First-principles data

| compound | case | method | remark | result |
|---|---|---|---|---|
| F_O substitutional defect in an W(110)/amorphous HfO2/W(110) metal-insulator-metal stack | d = 2.1 Å from the electrode's outermost plane, interface 1, 1 Hf + 3 W coordination, 8.8×10¹³ cm^-2 | LAK | one site in one model; the defect moves or rebonds away from this site | electrons donated by the defect to the electrode (Bader) 0.54; fluorine Bader charge -0.82 e |
| interstitial H in a stack of orthorhombic Hf0.5Zr0.5O2 between TiN(111) electrodes with 5.6 more O per nm² | 5.6 Å from the electrode's outer plane at interface 1, in the orthorhombic Hf0.5Zr0.5O2, 6.3×10¹³ per cm² | LAK | one site in one model | electrons donated by the defect to the electrode (Bader) -0.40; hydrogen Bader charge -0.57 e |